gas-phase oxidative addition TaHCp2 + HF → TaH2Cp2F / ωB97X-D3(BJ) / ΔS‡(298 K, 1 bar) relative to separated reactants on the singlet surface: -158.3 J/(mol K) / zero-point energy correction to the activation enthalpy from separated reactants (singlet pathway): 1.1 kJ mol⁻¹
beta-gallium oxide (C2/m), O-site C next to Ga-site Zn, charge 0, spin 1/2, on the Ga site with 4 O at a mean 1.84 Å and the O site with 3 Ga at a mean 1.87 Å, about C1 symmetry, nucleus: Ga with 4 O at 1.80 to 2.00 Å, 2.8 Å from the atom with the most spin / DFT-HSE06 (remark: the isotropic part lacks core polarization) / Fermi contact term for ⁶⁹Ga: 79.8 MHz / ⁶⁹Ga anisotropic hyperfine parameter b (A∥ = a + 2b): 6.04 MHz
Ge (Fd-3m), ordered alloy with Se on 1 of 16 Ge sites, neutral Ge15Se cell of symmetry F-43m, in shear on (111) along [11-2], other stresses relaxed / RPBE (remark: not checked against measurements; earlier instabilities weren't tested) / theoretical strength in shear τ_th (first local maximum of the Cauchy stress): 3.73 GPa / shear strain (engineering) at peak stress: 31.5 % / Δτ_ideal/τ_ideal(pure host): -24.5 %
single Ti adatom on Au(111) with both in-plane lattice constants reduced by 1.5% / transition-state theory on RPBE with r2SCAN+rVV10's prefactor (remark: not checked against measurements; the adatom is metastable, as it's lower once it enters or rearranges the surface; only a scale, as the barrier is under 3 kT) / single-path hopping rate in the most favorable direction at 25 °C: 8.7e+11 s⁻¹ / single-path hopping rate in the most favorable direction at 100 °C: 1.1e+12 s⁻¹ / single-path hopping rate in the most favorable direction at 250 °C: 1.4e+12 s⁻¹ / single-path hopping rate in the most favorable direction at 400 °C: 1.6e+12 s⁻¹
diffusion of the interstitial Cl along the Σ7 (21-30) twin boundary in WC-type TaN / DFT-r2SCAN (remark: not checked against measurements) / migration energy along [0001]: 3.00 eV
surface reaction SiH2Cl2_ads → SiH2Cl_ads + Cl_ads on single-crystal Rh(100) / optB88-vdW//rev-vdW-DF2 (remark: the same calculation in rev-vdW-DF2 missed its lab check; it probably has a faster way to split; no saddle was found on the path; a reactant or product has no intact minimum; further bonds break past the saddle) / energy barrier of the proposed pathway from the adsorbed reactant: 0.00 eV / barrier along the proposed path, relative to the gas-phase reactant: -0.70 eV
epitaxial Al0.25Ga0.75N on GaN(0001) with no misfit strain relaxation, Ga atom (bonded to 3 N at 1.96 to 2.01 Å; 1.9 Å from the defect's centre; 1.6 Å into the Al0.25Ga0.75N from the interface at the Ga face (0001) of GaN) at an N vacancy (charge 0; spin moment 1 μB; 1.0 Å into the Al0.25Ga0.75N from the interface at the Ga face (0001) of GaN) in a stack / HSE06 ΔSCF (remark: atoms' shifts narrowly missed their lab check; one small model of the interface; the alloy is an ordered stand-in; the mean of any spin-split line; includes this model's interface dipole) / Ga 2p CLS vs. the mean BE in the defect-free GaN interior: -0.11 eV
one Cl atom on free-standing monolayer h-BN, six-atom hole of one ring / rev-vdW-DF2 on r2SCAN+rVV10 geometries (remark: barely checked against measurements) / E_b (most stable site, vs. free atom, positive when bound): 3.97 eV / adsorption energy vs ½ Cl2 at the lowest-energy site: -2.55 eV / relative stability vs an adatom on the pristine sheet at the deepest site (negative = more stable): -3.23 eV
NbN (niobium nitride) (Fm-3m), compressive loading in the [110] direction, uniaxial stress state / DFT-r2SCAN (remark: in r2SCAN the structure is unstable, or nearly so, even before it's strained) / E_strain at 0.8% compressive strain: 0.5 meV/atom / E_strain at 2% compressive strain: 3.3 meV/atom / E_strain at 4% compressive strain: 14.9 meV/atom / E_strain at 5% compressive strain: 23.5 meV/atom / E_strain at 6% compressive strain: 33.6 meV/atom / E_strain at 6.5% compressive strain: 38.9 meV/atom
Ba/W co-substituted Pca2₁ ZrO2 (Ba on 3.12% of cation sites, W on 3.12% of cation sites), fully relaxed, single Zr30BaWO64 SQS / DFT-PBEsol (remark: not checked against measurements) / mean optical dielectric constant: 5.57
zinc-blende GaAs (F-43m), Mg on Ga's site next to Si on Ga's site, charge 0, Cs symmetry, local vibrational mode: the highest of 6 / DFT-r2SCAN / ²⁸Si→³⁰Si isotope shift of the harmonic frequency for the defect's Si atom: -10.8 cm-1
reaction AlH2(Cp)* → AlH2* + (Cp)* on Al-terminated NiAl(100) / harmonic transition-state theory on RPBE//rev-vdW-DF2 (remark: an adsorbate's ring lies on the surface, and has nearly left its metal; the barrier may be far too high, as the top wasn't joined to the reactant; no saddle, as the path falls straight to the products) / log10 of the forward rate constant in s⁻¹ at 200 °C: 9.0 / log10 of the forward rate constant in s⁻¹ at 300 °C: 9.9 / log10 of the forward rate constant in s⁻¹ at 400 °C: 10.5